Simulation summary

With HSE06, we obtain for ordered Ge$_{0.25}$Sn$_{0.75}$O$_{2}$ (C2/m, no. 12) a theoretical direct gap E$_{g}$,dir of 2.817 eV.

Calculations on MgHgBe2Te4 (P3m1) (on the lattice of CdHgBe2Te4) with rSCAN yield a theoretical direct gap E$_{g}$,dir of 1.170 eV.

Calculations on Cu$_{2}$ZnGeTe$_{4}$ (I$\bar{4}$, no. 82) with HSE06 yield a theoretical direct gap E$_{g}$,dir of 0.842 eV.

Calculations on InBPAs (P3m1, no. 156) with HSE06 yield a theoretical direct gap E$_{g}$,dir of 0.674 eV.

With BEEF-vdW, we obtain for ordered Mg$_{0.4}$Cd$_{0.2}$Zn$_{0.4}$O (R$\bar{3}$m, no. 166) (-0.75% uniaxial strain along [1-100]) a theoretical direct gap E$_{g}$,dir of 1.455 eV.

Calculations on Ag$_{6}$N$_{2}$O$_{6}$SeS (R3, no. 146) with HSE06 yield a theoretical direct gap E$_{g}$,dir of 2.352 eV.

Calculations on Hg$_{3}$BeSeTe$_{3}$ (Pmm2, no. 25) with HSE06 yield a theoretical direct gap E$_{g}$,dir of 0.587 eV.

With evGW0@r2SCAN, we obtain for Ba$_{2}$AuP (Fm$\bar{3}$m, no. 225) a theoretical direct gap E$_{g}$,dir of 1.368 eV.

Calculations on ordered Ge$_{0.25}$Si$_{0.75}$ (Pmma, no. 51) with HSE06 yield a theoretical direct gap E$_{g}$,dir of 1.179 eV.

With PBEsol, we obtain for LiNbO3-type magnesium titanate (R3c, no. 161) (+2% biaxial strain in the (10-10) plane) a theoretical direct gap E$_{g}$,dir of 3.593 eV. In experiments on unstrained MgTiO3 (R-3), the band gap is 3.7 eV (298 K).

With N12-SX, we obtain for ordered Mg$_{0.4}$Zn$_{0.6}$S$_{0.8}$Se$_{0.2}$ (R3m, no. 160) a theoretical direct gap E$_{g}$,dir of 3.038 eV.

Calculations on rock-salt calcium telluride (+3% biaxial strain in the (110) plane) with HSE06 yield a theoretical direct gap E$_{g}$,dir of 3.307 eV.

With r2SCAN0, we obtain for ordered SbSeBr$_{0.25}$Cl$_{0.75}$ (P3m1, no. 156) a theoretical direct gap E$_{g}$,dir of 2.232 eV.

Calculations on Sr2SiF8 (C2/m) (+3% uniaxial strain along [001], other dimensions held) with LDA yield a theoretical direct gap E$_{g}$,dir of 6.505 eV.

With HSE06, we obtain for Ga$_{2}$InAs$_{3}$ (P3m1, no. 156) a theoretical direct gap E$_{g}$,dir of 0.689 eV.

Calculations on As$_{2}$SSe$_{2}$ (C2/m, no. 12) with evGW0@r2SCAN yield a theoretical direct gap E$_{g}$,dir of 1.418 eV.